Calculations on Hf$_{3}$ZrSe$_{3}$Te$_{5}$ in P3m1, No. 156 (pressurized to 3 GPa) with r2SCAN+rVV10 yield an electronic DOS in a window of about ±0.4 eV centered on the Fermi energy of 0.215 states/eV per atom. Calculations on Pb2YSbO6 in Fm-3m (on the lattice of Ba2YSbO6) with r2SCAN yield a strong-absorption edge at α = 10 × 10⁴ cm⁻¹ of 3.729 eV, a reflectance at 589 nm of 18.26 %, a refractive index at 589 nm of 2.492, an extinction coefficient k at 589 nm of 0.000, a refractive index at 193 nm of 1.941 and an extinction coefficient k at 193 nm of 1.872.